Simulation summary

threefold-coordinated Ge defect (bonded to three Ge) to which Cl is added, near the interface of GeO2 on (001)-oriented Ge, z = 1.4 Å into Ge, with z = 0 at interface 2; HSE06 (remark: one site in one model; the site was built around H, so may be tight; a lower structure may be missing; not checked against measurements); passivation energy relative to Cl2 molecules (negative if exothermic) with the Fermi level at Ge midgap: -0.66 eV; energy of the passivation reaction consuming HCl and liberating 1/2 H2, for a Fermi level in the middle of the Ge gap (negative values exothermic): 0.32 eV
Cl-decorated O vacancy near the interface of amorphous HfO2 on amorphous SiO2, at a depth of 5.5 Å in amorphous HfO2 from interface 1; HSE06 (remark: one site in one model; a lower structure may be missing; not checked against measurements); E_reaction (passivation, Cl2 reservoir) at E_F = E_midgap of amorphous HfO2, negative for exothermic: -1.80 eV; passivation energy relative to HCl less 1/2 H2, E_F at midgap of amorphous HfO2 (negative if exothermic): -0.82 eV
a Ge dangling bond (backed by three Ge) with added Cl near the interface of HfO2 on Ge(001), 0.4 Å into the Ge from interface 1, the upper (001) face of Ge against HfO2; HISS (remark: one site in one model; the site was built around H, so may be tight; a lower structure may be missing; not checked against measurements); passivation energy relative to Cl2 molecules (negative if exothermic) with the Fermi level at Ge midgap: -0.63 eV; energy of the passivation reaction consuming HCl and liberating 1/2 H2, for a Fermi level in the middle of the Ge gap (negative values exothermic): 0.39 eV
dangling bond on a Ga atom bonded to three N, with Cl added, near the interface of SiO2 on the polar orientations of Al0.25Ga0.75N, 0.6 Å inside Al0.25Ga0.75N from interface 1, where its (0001) metal face meets SiO2; HISS (remark: one site in one model; the site was built around H, so may be tight; a lower structure may be missing; the passivant doesn't stay bonded at the defect; the defect moves or rebonds away from this site; not checked against measurements); passivation energy ΔE_pass w.r.t. molecular Cl2 at E_F − E_VBM = E_g/2 in Al0.25Ga0.75N (< 0 if exothermic): -1.36 eV; passivation energy ΔE_pass with HCl as precursor and 1/2 H2 as by-product (negative = exothermic), E_F at midgap of Al0.25Ga0.75N: -0.34 eV
an As dangling bond (backed by two Ga and one In) with added Cl near the interface of Al2O3 on In0.5Ga0.5As(110), 0.6 Å into the In0.5Ga0.5As from interface 1, the upper (110) face of In0.5Ga0.5As against Al2O3; r2SCAN (remark: one site in one model; the defect moves or rebonds away from this site; the site was built around H, so may be tight; a lower structure may be missing; the passivant doesn't stay bonded at the defect; its depth differs with its charge; not checked against measurements); passivation energy ΔE_pass w.r.t. molecular Cl2 at E_F − E_VBM = E_g/2 in In0.5Ga0.5As (< 0 if exothermic): -1.10 eV; passivation energy ΔE_pass with HCl as precursor and 1/2 H2 as by-product (negative = exothermic), E_F at midgap of In0.5Ga0.5As: -0.13 eV